Simulation summary

| crystal | system | method | remark | portion of the band attributable to the stated motion [%] |
|---|---|---|---|---|
| α-cristobalite SiO2(101) with 4.9 single silanols per nm² | band of the skeletal bend at C bonded to two C and Si (mixed with the C-C stretch of CH bonded to two C; antisymmetric Si-O stretch of O bonded to two Si; one mode per cell) at the reacting site after the step O-H* + SiPh(OMe)3 → O-SiPh(OMe)2* + MeOH, 1.6 nm² cell | r2SCAN+rVV10 | the product may have lower forms | 20 |